First-principles data

[r2SCAN+D3(BJ)] NaBH8O7 (space group P-1) (remark: doubtful: it includes the strain energy of another functional's geometry): formation energy = -1.32 eV per atom; vs lab value: formation enthalpy = -2112 kJ/mol (triclinic, single crystal)
[DFT (PBEsol)] GaIn2Sb3 (space group Imm2), +3.6% uniaxial strain along [100], other dimensions held (remark: without LO-TO splitting): highest zone-center phonon = 197 cm⁻¹